First-principles data

crystal  space group  case  theory  remark  result
VCaNaO$_{4}$  #63  point defect Mo$_{\mathrm{V}}$, 1 in 4  SCAN+rVV10  doubtful: it includes the strain energy of another functional's geometry  substitution energy 3.20 eV
CrBaSeO$_{6}$  #5  point defect O$_{\mathrm{i}}$ (q = 0), 27-atom cell, from the pure elements  DFT (PBEsol)  -  energy of formation 0.77 eV